HSE06 hybrid DFT predicts that an O vacancy with added H and OH near the interface of SiO2 on the polar faces of 4H-SiC (d = 0.7 Å into a-SiO$_{2}$ from interface 2, 4H-SiC(000$\bar{1}$) C face / a-SiO$_{2}$) (remark: one site in one model; a lower structure may be missing; its depth differs with its charge; not checked against measurements) has a binding energy (positive if bound) relative to a free H atom and a free OH radical (charge 0 before and after) of 8.04 eV, a binding energy (positive if bound) relative to a free H atom and a free OH radical (Fermi level at the VBM of 4H-SiC) of 8.04 eV, a binding energy (positive if bound) relative to a free H atom and a free OH radical (Fermi level at mid-gap of 4H-SiC) of 8.04 eV and a binding energy (positive if bound) relative to a free H atom and a free OH radical (Fermi level at the CBM of 4H-SiC) of 8.04 eV.